Computed values

We ran r2SCAN on interstitial H at the (112)[1-10] symmetric tilt grain boundary in θ-CuAl2 (most stable interstitial site, one solute atom per 0.83 nm²) (remark: not checked against measurements) and found that its E_segr vs interstitial solute in bulk CuAl2 (<0 = bound) is -0.12 eV.